| Compound | Space group | System | Functional | Remark | Equilibrium activation energy of diffusion by Ni vacancies, from its most stable site (Ni-rich) [eV] | Equilibrium activation energy of diffusion by Ni vacancies, from its most stable site (Al-rich) [eV] |
|---|---|---|---|---|---|---|
| Al3Ni2 | P-3m1 | Fe impurity, rich limits set by the pure elements or spontaneous vacancies, ignoring other compounds | RPBE on r2SCAN geometries | the same calculation in r2SCAN missed its lab check; this route is in doubt | 4.76 | 2.77 |